Simulation summary

We ran r2SCAN meta-GGA on orthorhombic ZrFeAl [Imma] and found that its unscreened plasma energy of free electrons is 3.66 eV, its least unscreened plasma energy over polarisations is 2.91 eV, its lowest plasmon is 17.33 eV, its plasmonic quality −ε1/ε2 at 633 nm is 0.06, its sunlight absorbed by an opaque piece is 42 % and its daylight through a 10 nm film is 24 %.